DFT-r2SCAN gives Fe2Ni (No. 63) an unscreened Drude plasma frequency ħω_p of 6.74 eV, a position of the lowest plasmon resonance of 12.29 eV, a plasmonic quality factor −ε_1/ε_2 at 633 nm of 0.17, a solar-weighted absorptance of an optically thick sample of 34 %, a visible light transmittance of a 10 nm film of 21 % and a hyperbolic spectral bandwidth Δ(ħω) of 0.00 eV. DFT-r2SCAN predicts that Yb2Pd3AuSi4 (P-4m2) has an unscreened Drude plasma frequency ħω_p of 4.23 eV, a lowest principal unscreened plasma frequency of 4.11 eV, a position of the lowest plasmon resonance of 16.02 eV, a plasmonic quality factor −ε_1/ε_2 at 633 nm of 0.58, a solar-weighted absorptance of an optically thick sample of 38 % and a visible light transmittance of a 10 nm film of 42 %. r2SCAN+rVV10 predicts that NiPtS4 (No. 12) has an unscreened Drude plasma frequency ħω_p of 1.78 eV, a lowest principal unscreened plasma frequency of 1.28 eV, a position of the lowest plasmon resonance of 22.55 eV, a solar-weighted absorptance of an optically thick sample of 53 %, a visible light transmittance of a 10 nm film of 24 % and a hyperbolic spectral bandwidth Δ(ħω) of 0.00 eV. DFT-r2SCAN predicts that ScRuPdGa (No. 216) has an unscreened Drude plasma frequency ħω_p of 2.92 eV, a position of the lowest plasmon resonance of 14.08 eV, a solar-weighted absorptance of an optically thick sample of 46 %, a visible light transmittance of a 10 nm film of 30 % and an avg. Im ε_inter for λ from 800 to 2500 nm of 42. DFT-r2SCAN predicts that CaSn7 (No. 225) has an unscreened Drude plasma frequency ħω_p of 5.48 eV, a position of the lowest plasmon resonance of 13.18 eV, a plasmonic quality factor −ε_1/ε_2 at 633 nm of 1.6, a solar-weighted absorptance of an optically thick sample of 13 %, a visible light transmittance of a 10 nm film of 13 % and an avg. Im ε_inter for λ from 800 to 2500 nm of 126. DFT-r2SCAN gives Au9Sn (No. 12) an unscreened Drude plasma frequency ħω_p of 6.85 eV, a lowest principal unscreened plasma frequency of 6.36 eV, a plasmonic quality factor −ε_1/ε_2 at 633 nm of 1.9, a solar-weighted absorptance of an optically thick sample of 23 %, a visible light transmittance of a 10 nm film of 40 % and a hyperbolic spectral bandwidth Δ(ħω) of 0.00 eV. DFT-r2SCAN predicts that ScV4Mn5 (No. 123) has an unscreened Drude plasma frequency ħω_p of 4.09 eV, a lowest principal unscreened plasma frequency of 2.25 eV, a position of the lowest plasmon resonance of 14.85 eV, a solar-weighted absorptance of an optically thick sample of 46 %, a visible light transmittance of a 10 nm film of 27 % and a hyperbolic spectral bandwidth Δ(ħω) of 0.00 eV. DFT-r2SCAN gives Sr2AgO2F2 (I4/mmm) an unscreened Drude plasma frequency ħω_p of 3.40 eV, a lowest principal unscreened plasma frequency of 0.00 eV, a position of the lowest plasmon resonance of 2.16 eV, an onset of interband transitions of 3.33 eV, a width of the transparency window above the plasmon of 1.16 eV and a solar-weighted absorptance of an optically thick sample of 58 %.